Simulation summary

DFT (PBEsol) gives MgCdZn₆O₈ (space group Cm) a hole effective mass (harmonic mean over directions) of 0.458 m0 and a mixing enthalpy with respect to Pm MgZn₃O₄ and Pm CdZn₃O₄ of 2.381 meV atom⁻¹.
revPBE predicts that Ge4BiSb3Te10 (space group Pm) (remark: doubtful: the gap is so narrow that the bands may be inverted) has a hole effective mass (harmonic mean over directions) of 0.240 m0.
rev-vdW-DF2 predicts that ScGeBiTe4 (space group R3m) has a hole effective mass (harmonic mean over directions) of 0.245 m0, a G_Hill of 22.77 GPa, an aggregate Young's modulus Y (VRH) of 56.50 GPa, an elastic tensor component C11 of 73.21 GPa and an elastic tensor component C12 of 19.49 GPa.
DFT (LDA) gives MgZn₃Ge₂Si₂N₈ (space group P1) (remark: doubtful) a hole effective mass (harmonic mean over directions) of 0.845 m0.
DFT (LDA) gives Ge2SSe (space group P21/m) a hole effective mass (harmonic mean over directions) of 0.409 m0, a G_Hill of 28.10 GPa, an aggregate Young's modulus Y (VRH) of 69.20 GPa and a VRH Poisson's ratio of 0.231.
PBEsol+D3 gives Ge₄SnSiN₈ (space group P1) (remark: doubtful) a hole effective mass (harmonic mean over directions) of 1.384 m0.
r2SCAN+rVV10 predicts that Y₅Sc₃In₄N₁₂ (space group I4̄m2) has a hole effective mass (harmonic mean over directions) of 0.368 m0 and a mixing enthalpy with respect to P4/mmm Sc₂InN₃ and P4/mmm Y₂InN₃ of 28.91 meV atom⁻¹.
vdW-DF-cx gives MnNi₂Cl₆ (space group C2/m) (remark: doubtful) a hole effective mass (harmonic mean over directions) of 1.784 m0.
DFT (PBEsol) predicts that ordered Sn₀.₀₆₂₅Ge₀.₀₆₂₅Si₀.₈₇₅ (space group Amm2) (remark: doubtful: the gap is so narrow that the bands may be inverted) has a hole effective mass (harmonic mean over directions) of 0.204 m0.
PBE+D3(BJ) gives a two-dimensional crystal of WMoSSe₃ (space group Pmn2₁) (3 layers) a hole effective mass (harmonic mean over directions) of 1.034 m0.
r2SCAN+D3(BJ) gives sulfur (space group P3₁21) a hole effective mass (harmonic mean over directions) of 0.802 m0.
PBE+D3(BJ) predicts that a sheet of SnZnSe2 (space group R3m) (1 layer) has a hole effective mass (harmonic mean over directions) of 0.233 m0.
DFT (r2SCAN) predicts that B₄PN₃ (space group P4̄3m) has a hole effective mass (harmonic mean over directions) of 0.413 m0 and a mixing enthalpy with respect to F4̄3m BN and F4̄3m BP of 509.9 meV atom⁻¹.
DFT (r2SCAN) gives Cd₂In₃GaS₈ (space group C2) a hole effective mass (harmonic mean over directions) of 0.565 m0 and a mixing enthalpy with respect to Ama2 CdIn₂S₄ and Ama2 CdGa₂S₄ of 4.068 meV atom⁻¹.
DFT (r2SCAN) predicts that ZrHfGeSiO₈ (space group Pmmm) has a hole effective mass (harmonic mean over directions) of 2.535 m0 and a highest Γ-point phonon frequency of the simulation cell of 913.7 cm⁻¹.
r2SCAN+D3(BJ) gives HfZr₂Si₃N₈ (space group Pm) (remark: doubtful) a hole effective mass (harmonic mean over directions) of 1.739 m0.